Simulation summary

When BaSrY4Cu2O10 in Pmc21 is calculated with DFT-r2SCAN, the energy offset ΔE to the next same-spin valence band is 0.00 eV. When K<sub>2</sub>SnF<sub>6</sub>·H<sub>2</sub>O in Fddd is calculated with DFT-r2SCAN, the conduction-band effective mass along b is 0.69 m_e, the electron mass parallel to the a-axis is 0.76 m_e and the electron m* (∥ c) is 0.76 m_e. When C<sub>10</sub>H<sub>12</sub>ClNO in P-1 is calculated with r²SCAN+rVV10, the effective electron mass at 2° to the a* axis is 1.6 m_e, the electron effective mass m* along a direction tilted 9° from the reciprocal axis b* is 2.4 m_e and the electron effective mass along a direction 2° from [001] is 6.8 m_e. When Ba2Ag2TeSF2 in P4mm is calculated with DFT-r2SCAN, the calculated band gap E<sub>g</sub> is 1.79 eV. We ran r²SCAN+rVV10 on K<sub>2</sub>CdUS<sub>4</sub> in P2/m and found that its magnetisation μ<sub>0M</sub> is 0.12 T. When YIrIn4 in Cmcm is calculated with DFT-r2SCAN, the n(In 5p) per atom summed over filled states is 2.1 and the centroid of the occupied In 5p PDOS (E<sub>F</sub> = 0) is -3.36 eV. We ran r²SCAN+rVV10 on C<sub>9</sub>H<sub>11</sub>NO<sub>3</sub>S in P-1 and found that its energy separation ΔE to the next valence band is 0.43 eV. We ran DFT-r2SCAN on Sc<sub>2</sub>CoRh in P4/mmm and found that its orbital-resolved DOS at E<sub>F</sub> for Sc 3d (eV⁻¹ per Sc atom) is 0.20, its orbital-resolved DOS at E<sub>F</sub> for Co 3d (eV⁻¹ per Co atom) is 0.11 and its orbital-resolved DOS at E<sub>F</sub> for Rh 4d (eV⁻¹ per Rh atom) is 0.18.